We ran GGA-PBEsol on Cd4HgSTe4 (Cm) (remark: doubtful: the gap is so narrow that the bands may be inverted) and found that its direction-averaged hole mass mh (harmonic mean) is 0.073 m₀. When C₁₇H₁₀N₅O₈S₄ (P1̄) is calculated with mTASK, the direction-averaged hole mass mh (harmonic mean) is 3.005 m₀. We ran r²SCAN on C18H16N2O4 (P-1) (-3% biaxial strain in the (100) plane, other dimensions held) (remark: doubtful) and found that its direction-averaged hole mass mh (harmonic mean) is 5.125 m₀. When AuGaGeSe4 (I-4) is calculated with vdW-DF-C09, the direction-averaged hole mass mh (harmonic mean) is 0.145 m₀, the Voigt–Reuss–Hill shear modulus is 19.60 GPa, the Young's modulus (Voigt–Reuss–Hill average) is 50.99 GPa, the single-crystal elastic constant C11 is 58.56 GPa and the single-crystal elastic constant C12 is 33.38 GPa. When Na2UO4 (Pbam) is calculated with LDA, the direction-averaged hole mass mh (harmonic mean) is 3.538 m₀. When LaSH (P-6m2) (at 9 GPa) is calculated with GGA-PBEsol, the direction-averaged hole mass mh (harmonic mean) is 0.380 m₀. When Bi₂Sb₂Se₃Te₃ (R3̄m) (R-3m order with 20% unlike pairs) is calculated with AK13, the direction-averaged hole mass mh (harmonic mean) is 0.302 m₀. When IrTe₆Br₃ (R3̄c) (+0.75% uniaxial strain along [0001]) is calculated with rev-vdW-DF2, the direction-averaged hole mass mh (harmonic mean) is 0.622 m₀, the energy relative to the unstrained structure is 0.261 meV per atom and the uniaxial stress (+ tensile, − compressive) is 0.388 GPa. We ran LDA+U on Pt₃NiO₈ (P3̄m1) and found that its direction-averaged hole mass mh (harmonic mean) is 2.233 m₀. When lanthanum scandate (P2/c) (on the lattice of LaLuO3) is calculated with HSE06 (remark: doubtful), the direction-averaged hole mass mh (harmonic mean) is 1.389 m₀. When 2H-SnS2 (P-3m1) (+3.6% shear strain between [1-100] and [11-20]) is calculated with TASK (remark: doubtful), the direction-averaged hole mass mh (harmonic mean) is 1.333 m₀. We ran GLLB-SC on B3 beryllium selenide (-3% biaxial strain in the (111) plane) and found that its direction-averaged hole mass mh (harmonic mean) is 0.377 m₀.